Calculated properties

## alpha-alumina in R-3c, #167, gallium in an interstitial position, in the lowest-lying minimum on its diffusion path
r2SCAN meta-GGA results
remark: a rival form or path lies close; not checked against measurements
lowest principal value of the defect elastic dipole, q = +3, Fermi energy at the valence-band maximum (expansion positive): 9.4 eV
median eigenvalue of Pij for q = +3 and EF = Ev (positive = lattice expansion): 11.2 eV
largest principal value of the elastic dipole tensor in charge state +3 with the Fermi level at the VBM (positive for lattice expansion): 53.5 eV